Calculated properties

Task: estimate the the study of a defect (r2SCAN, against HSE06's band edges) result for the B_Si defect in LaGaSi5N8 (#8).
Answer: defect's formation energy in mid-gap, under the growth that favours it 1.12 eV

Q: What does the study of a defect (r2SCAN, against HSE06's band edges) give for the V_O defect in Ca3(PO4)2 (tricalcium phosphate) (#2)?
A: The defect's formation energy in mid-gap, under the growth that favours it is 1.12 eV.

Task: estimate the the study of a defect (r2SCAN+rVV10, against HSE06's band edges) result for Al on Sn's site in Zn2Sn2SbP3 (C2).
Answer: defect's formation energy in mid-gap, under the growth that favours it 0.14 eV

Task: estimate the the study of a defect (r2SCAN+rVV10, against HSE06's band edges) result for the Se_Br defect in AlPaBr6Cl2 (#5).
Answer: defect's formation energy in mid-gap, under the growth that favours it 1.35 eV

Q: What does the study of a defect (r2SCAN+rVV10, against HSE06's band edges) give for the Ge_Ga defect in ZnGaSnSb3 (#44)?
A: The defect's formation energy in mid-gap, under the growth that favours it is 0.49 eV.

Q: What does the study of a defect (r2SCAN, against HSE06's band edges) give for the H_i defect in Zn2AuAlTe4 (#121)?
A: The defect's formation energy in mid-gap, under the growth that favours it is 1.91 eV.

Task: estimate the the study of a defect (r2SCAN, against HSE06's band edges) result for the V_H defect in Ba4Sr4Ca4H5F19 (#111).
Answer: defect's formation energy in mid-gap, under the growth that favours it -0.85 eV

Task: estimate the the study of a defect (r2SCAN, against HSE06's band edges, with one trapped carrier's self-interaction removed) result for Sb on Te's site in Zn5Te4Se (P21).
Answer: defect's formation energy in mid-gap, under the growth that favours it 0.19 eV

Q: What does the study of a defect (r2SCAN, against HSE06's band edges, with one trapped carrier's self-interaction removed) give for the P_S defect in Na2Li2Zn3S5 (#160)?
A: The defect's formation energy in mid-gap, under the growth that favours it is 0.39 eV and the peak energy of the acceptor's emission is 1.75 eV.

Q: What does the study of a defect (r2SCAN+rVV10, against HSE06's band edges) give for the H_i defect in ZnBeTe2 (#160)?
A: The defect's formation energy in mid-gap, under the growth that favours it is 1.28 eV.

Q: What does the study of a defect (r2SCAN, against HSE06's band edges) give for the Al_Si defect in beta-silicon triboride?
A: The defect's formation energy in mid-gap, under the growth that favours it is 1.28 eV.

Task: estimate the the study of a defect (r2SCAN, against HSE06's band edges, with one trapped carrier's self-interaction removed) result for the Cd_La defect in La4Mg3W3O18 (#2).
Answer: defect's formation energy in mid-gap, under the growth that favours it 0.60 eV